DFT results

Cr2Si4O11 (space group No. 12)
functional: r2SCAN+U+rVV10
theoretical density: 2.84 g/cm³
E_hull (compound itself excluded from the hull): 164 meV/atom

L12 Ni3Pd
functional: DFT-PBEsol
V/N: 11.5 Å3/atom

Ir5Bi (space group No. 2)
functional: DFT-r2SCAN
theoretical density: 18.45 g/cm³
E_hull (compound itself excluded from the hull): 56 meV/atom
cohesive energy Ec: 6.28 eV/atom
Fermi-level density of states: 0.82 per eV per atom

Al4SiC2 (space group No. 166)
functional: DFT-r2SCAN
theoretical density: 2.87 g/cm³
E_hull (compound itself excluded from the hull): 94 meV/atom
cohesive energy Ec: 4.96 eV/atom
Fermi-level density of states: 0.19 per eV per atom

Nb10Mo2Sb4H (space group No. 115)
functional: DFT-r2SCAN
formation energy from the elements: -0.30 eV/atom

Pt2IrO6 (space group No. 58)
functional: DFT-r2SCAN
calculated band-gap energy: 0.00 eV

CuMgNiCoSe4 (space group No. 194)
functional: r2SCAN+rVV10
formation energy from the elements: -0.53 eV/atom

Be4SiN4 (space group No. 10)
functional: DFT-r2SCAN
theoretical density: 3.10 g/cm³
E_hull (compound itself excluded from the hull): 310 meV/atom
cohesive energy Ec: 5.32 eV/atom

beta-B2O3
functional: an optimally tuned hybrid (PBE-based)
calculated smallest vertical gap minus fundamental gap at the optimally tuned hybrid level: 0.22 eV
tuned fraction of short-range exact exchange: 38.1 %
spread of the Wannier function used for tuning: 0.77 Å²

Mo5O14Cl2(001) slab (space group No. 4)
functional: r2SCAN+rVV10
surface formation energy: 0.10 J m-2

ZrCoNi2P (space group I-4m2)
functional: r2SCAN+rVV10
total magnetic moment per atom: 0.36 μ_B/atom

CdPo(110) slab (space group No. 58)
functional: DFT-PBEsol
surface formation energy: 0.18 J m-2